We ran r2SCAN on Be_Ta in a-Ta<sub>2</sub>N (mean over sites) (remark: a learned potential made the glass) and found that its local magnetic moment of Be is 0.0 μB and its separation of the beryllium atom from its closest neighbor is 1.70 Å.